DFT results

formula, space group, system, theory, remark, electron effective mass [m0]
rhombohedral Cu3KRb2P2, R-3m, -, DFT (r2SCAN), -, 0.49
monoclinic ScLaO3, P2_1/m, -, HISS+SOC, -, 0.71
SnPtS2Se2, C2/m, -, rSCAN, -, 0.66
MnS6F2, C2/m, -, rVV10, not the ground state, 0.77
monoclinic Sn4Pb4S4Te3Se, Cm, -, N12, -, 0.14
monoclinic GaAl3C3, Pm, -, HLE16, -, 0.30
Cu2MoSe4, I-42m, "sheet, 3 layers", r2SCAN+rVV10, -, 0.92
orthorhombic ordered Sc0.5In0.5N, Pmc2_1, -, TASK, -, 0.37
monoclinic Ga3AlS4I4, Cm, -, rVV10, -, 0.28
hexagonal SnSSe, P6_3mc, "two-dimensional (2D) nanosheet, number of layers: 1", DFT (LDA), -, 0.33
monoclinic SnTiHf2S8, P2/m, -, vdW-DF-cx, doubtful: the gap is so narrow that the bands may be inverted, 0.47
trigonal TlBaAs, P3m1, -, MGGAC, doubtful, 0.56
triclinic SnHf2In4O12, P1, -, MVS, -, 0.31
monoclinic Zn2Ge2SbP3, C2, -, AM05, doubtful, 0.08
monoclinic In2TlRbCl4, P2/m, -, DFT (LDA), doubtful, 0.37
monoclinic ordered GaTe0.5S0.5, C2/m, "two-dimensional (2D) nanosheet, 2 layers thick", r2SCAN+D3(BJ), -, 0.24
tetragonal Sn2BeMgAs4, I-4, -, DFT (r2SCAN), doubtful, 0.09
orthorhombic ordered Al0.75In1.25O3, Imm2, -, r2SCAN+D3(BJ), -, 0.25
monoclinic Zn2LuYP2O2, P2/m, -, DFT (r2SCAN), -, 0.39
rhombohedral SrI2, R-3m, "two-dimensional (2D) nanosheet, 3 layers thick", HSE06+D3, -, 0.56
monoclinic CdZn2HgS4, Pm, -, PBEsol+D3, -, 0.10
monoclinic BeCs2O2, C2/m, -, LAK, -, 0.43
orthorhombic ScAsTe, Pnma, -, MS1, doubtful: the gap is so narrow that the bands may be inverted, 0.16
tetragonal Ba4SbTe2Cl, I4/mmm, -, DFT (LDA), doubtful, 0.36
rhombohedral GeI2, R-3m, "two-dimensional (2D) nanosheet, number of layers: 1", HISS, -, 0.23
rhombohedral CsHSe, R3m, -, DFT (r2SCAN), -, 0.36
triclinic AgLiK2Rb2As2, P-1, -, DFT (PBEsol), -, 0.24
trigonal AlSiO3, P-31m, -, vdW-DF2, -, 1.13
USb2O6, C2/m, "sheet, 1 layer", rVV10, doubtful, 5.22
orthorhombic Al4PAsSb2, Amm2, -, OFR2, -, 0.20
orthorhombic Al3GaInP5, Imm2, -, optB88-vdW, doubtful, 0.27
Hf3ZrSe8, P1, -, DFT (PBEsol), -, 0.55